Simulation summary

- monoclinic hafnium dioxide (P2<sub>1</sub>/c), Ca<sub>Hf</sub> defect, net magnetization 0 μB (q = 0), 1 μB (q = -1), metastable geometry for q = -1: DFT-r2SCAN (remark: one charge is never the lowest (negative U); the carrier changes its orbital on the way; one vibration describes it poorly; the host also self-traps holes; from an extrapolated curve; such barriers missed their lab check, and real ones can be far lower) height of the crossing point above the initial-state minimum in the configuration coordinate diagram, hole capture at q = -1 0.93 eV, activation barrier for capture of a hole at charge -1, Marcus model 0.72 eV
- gas-phase reaction SiH3(CH2Ph) → SiH2 + toluene: ωB97M(2)//PBE0-D3(BJ) (remark: the same calculation in ωB97M-V missed its lab check) Δ‡H at 298 K (one step) 293.3 kJ mol⁻¹
- zirconium orthosilicate (I4<sub>1</sub>/amd), H<sub>O</sub> defect: DD-RSH-CAM (remark: the carriers may be the host's own; this method missed its lab check on levels) emission FWHM at 300 K for hole capture in charge state 0 0.74 eV
- SiO<sub>2</sub> on (001) silicon (model 2), Si atom (bonded to 1 O at 1.64 Å and 3 Si at 2.44 to 2.48 Å; 1.4 Å from the defect's centre; 1.3 Å into the Si from the interface) at an O vacancy (charge 0; 0.9 Å into the Si from the interface) in a stack: PBEsol ΔSCF on HSE06 geometries (remark: atoms' shifts narrowly missed their lab check; one small model of the interface; the frozen core made Si's shifts 12% too large in test molecules) Si 2p core-level binding-energy shift ΔE<sub>B</sub> from the average peak position inside the pristine silicon 1.06 eV, Si 2p initial-state shift with respect to the average binding energy in the interior of the silicon without the defect 0.85 eV, Si 2p XPS shift, screening part (ref. average peak position inside defect-free silicon) 0.21 eV
- diamond cubic Si (Fd-3m), Ta on Si's site, charge 0, spin 1/2, about D2d symmetry: DD-PBE0 on HSE06 geometries total spin population on the Si atoms 0.36 electrons, total spin population on the Ta atoms 0.65 electrons
- anion-substituted WZ Al<sub>0.75</sub>Sc<sub>0.25</sub>N ([As] = 2.08% of anions), fully relaxed Al<sub>36</sub>Sc<sub>12</sub>N<sub>47</sub>As supercell, one special quasi-random structure: DFT-PBEsol (remark: not checked against measurements) unit-cell edge length a 3.247 Å, unit-cell parameter c 5.003 Å
- amorphous Si3N4 with 4.3 NH2 and 4.3 NH per nm², reaction N-H* + MoO2Cl2 → N-MoO2Cl* + HCl at a full inhibitor layer of 1,2,4-triazole (bound by triazole + NH2* → C2H2N3* + NH3; 3.4 per nm²), 1.16 nm² cell, gas at 10 Pa: transition-state theory on ωB97M-V//r2SCAN+rVV10 (remark: not checked against measurements; its edge-sharing tetrahedra may be unusually reactive; one patch of a glass that a learned potential made; the slab has a lower form; with estimated vibrations) Arrhenius activation energy for reaction from the adsorbed state (400 °C) 1.81 eV, decadic logarithm of the rate coefficient in s⁻¹ for reaction out of the adsorbed state at 400 °C -0.4, lg of the reactive collision probability at the surface at 400 °C -8.4
- polar orthorhombic (Pca21) ZrO2 with Ce on 12.5% of the cation sites, (001) film at +2% biaxial strain, one quasi-random Zr28Ce4O64 cell: r2SCAN+rVV10 (remark: not checked against measurements) unit-cell edge length a 5.413 Å, lattice parameter b 5.215 Å, unit-cell parameter c 5.078 Å
- wurtzite AlN with Zn on 16.7% of the cation sites and Hf on 16.7% of the cation sites, (0001) film at +3% biaxial strain, one quasi-random Al32Zn8Hf8N48 cell: DFT-r2SCAN (remark: not checked against measurements) unit-cell edge length a 3.315 Å, unit-cell parameter c 4.916 Å
- CH<sub>3</sub>Cl adsorbed on (10-11)-oriented ε-TaN terminated by nitrogen atoms: rev-vdW-DF2 vibrational zero-point energy change accompanying adsorption 0.02 eV, total net Bader charge summed over the adsorbate atoms -0.10 e, adsorption-induced work function change at a coverage of one adsorbate per 1.12 nm² -0.60 eV, largest harmonic frequency of the adsorbed species 3101 cm^-1
- gas-phase dissociation CuCp(CO)⁺ → CuCp + CO⁺: ωB97M-V//ωB97X-D3(BJ) (remark: not checked against measurements) fragmentation energy at 0 K 8.20 eV
- single Ga adatom on a free-standing h-BN monolayer containing a single N vacancy, at the energy maximum along the penetration reaction coordinate: r2SCAN+rVV10 h above the central plane of the sheet 0.26 Å, net atomic charge of Ga from Bader analysis 0.83 e, m<sub>Hirshfeld</sub>(Ga) 0.07 μB, net spin moment 0 μB, shortest Ga-B distance 1.93 Å, shortest Ga-N distance 1.93 Å
- a single Cu adatom on Cu(100) with Ti in a quarter of its top layer: RPBE (remark: the same calculation in r2SCAN+rVV10 missed its lab check on metal adatoms; the added element's arrangement is assumed) adsorption energy referenced to the isolated gas-phase atom (negative if bound) -2.743 eV
- gas-phase ion-pair dissociation e⁻ + BH(NH<sub>2</sub>)<sub>2</sub> → B(NH<sub>2</sub>)<sub>2</sub>⁺ + H⁻ + e⁻: r2SCAN-D4//ωB97X-D3(BJ) (remark: not checked against measurements) 0 K thermochemical limit for the reaction 9.60 eV
- BH<sub>2</sub>OC(CH<sub>3</sub>)(CHC(CH<sub>3</sub>)(O)) surface species on Mo(110): r2SCAN+rVV10//rev-vdW-DF2 (remark: the same calculation in rev-vdW-DF2 missed its lab check) surface binding energy of the adsorbate, E<sub>b</sub> (negative if bound) -3.85 eV, formation energy relative to BH<sub>3</sub>(g), H<sub>2</sub>O(g), CH<sub>4</sub>(g) and H<sub>2</sub>(g) 0.40 eV
- initially bare amorphous InGaZnO4, after replacing 12.0 O per nm² by S, reaction O(surface) + H2S(g) → S(surface) + H2O(g), 1.16 nm² cell: HSE06//r2SCAN+rVV10 (remark: not checked against measurements; a rebuilt layer, which a real surface needn't reach; one patch of a glass that a learned potential made; the slab may be too thin) coverage-averaged reaction energy, 0 → this coverage -0.85 eV, incremental reaction energy, averaged from 7.7 per nm² up to this coverage -0.61 eV
- α-quartz silicon dioxide, (Ga<sub>Si</sub>–B<sub>Si</sub>) defect complex, charge -1, spin 1/2, about C1 symmetry, nucleus: Si with 4 O at 1.60 to 1.62 Å, 3.56 Å from the atom with the most spin: DFT-HSE06 (remark: the isotropic part lacks core polarization) smallest-magnitude principal value of the ²⁹Si hyperfine tensor 1.22 MHz, median-magnitude eigenvalue of A(²⁹Si) 2.62 MHz, largest-magnitude principal component of A(²⁹Si) 2.97 MHz
- O⁻ production by DEA to gas-phase MoO<sub>2</sub>ClI with MoOClI as the neutral fragment: ωB97M-V//ωB97X-D3(BJ) (remark: not checked against measurements; unsure, as CCSD(T) disagrees) 0 K thermochemical limit for the reaction 4.23 eV
- CoSi2 (Fm-3m), fluorite-type structure, under a constant hydrostatic tension of 2 GPa: DFT-r2SCAN lattice parameter along the a axis 5.331 Å; vs experiment: CoSi2 (Fm-3m) at ambient pressure: a = 5.365 Å (300 K)
- O solute atom at the [1-10]-axis Σ11 symmetric tilt CSL boundary on the (113) plane of fcc Al, 1 solute atom per 0.93 nm²: RPBE (remark: the same calculation in r2SCAN missed its lab check) min E<sub>seg</sub> vs. interstitial solute in bulk Al (E<sub>seg</sub> < 0: segregation favored) -0.09 eV
- ionizing electron–Mo(CO)3(PH3) collision in the gas phase that yields the Mo(CO)3 cation, a neutral PH3 fragment and 2 free electrons: r2SCAN-D4//ωB97X-D3(BJ) (remark: not checked against measurements) 0 K thermochemical limit for the reaction 9.49 eV
- reaction RhCp(CO)2* + O* → Rh(cyclo[CCHCHCHCH])(CO)2* + OH* on Rh(111): harmonic transition-state theory on r2SCAN+rVV10//rev-vdW-DF2 (remark: the same calculation in rev-vdW-DF2 missed its lab check on barriers; the slab's lower magnetic state isn't used) log10 of the forward reaction rate per site in s⁻¹ at unit coverages and 200 °C 2.7, log10 of the forward reaction rate per site in s⁻¹ at unit coverages and 300 °C 4.5, log10 of the forward reaction rate per site in s⁻¹ at unit coverages and 400 °C 5.7
- NiCl<sub>2</sub>(10-14) facet, reaction Ni* + 2 Cl* + C2H6(g) → Ni vacancy + NiCl(C2H5)(g) + HCl(g) at a top Ni atom (originally bonded to 5 Cl), A = 1.44 nm² per surface cell: rev-vdW-DF2//r2SCAN+rVV10 (remark: r2SCAN+rVV10 missed its lab check on which materials etch; another spin state is close in energy; its electronic state is in doubt) total reaction energy per atom removed 3.82 eV
- Na<sub>2</sub>Si<sub>2</sub>O<sub>5</sub> (amorphous), reaction Na-O + H2O → Na-OH + H-O of one molecule with one Na-O bond, bond with the minimum transition-state energy among those sampled: r2SCAN on r2SCAN+rVV10 geometries (remark: barely checked against measurements; a learned potential made the glass; probably about 0.2 eV too low, to judge by coupled cluster on molecules; the search is unsure in glasses with a metal; not counting bonds whose product is barely a minimum) barrier to reaction from the molecule's energetically most favourable state beside the bond 0.53 eV